When BaMgPtGe2 (I-4m2) is calculated with r2SCAN, the electric field gradient Vzz at Pt is 2.94 ×10²¹ V/m² and the ηQ(Pt) is 0.00.
When monoclinic TaNbAu (P21/m) is calculated with r2SCAN, the electric field gradient Vzz at Au is 6.76 ×10²¹ V/m², the ηQ(Au) is 0.22, the magnitude of CQ(Au) is 89.3 MHz and the highest-frequency Au NQR line is 45.0 MHz.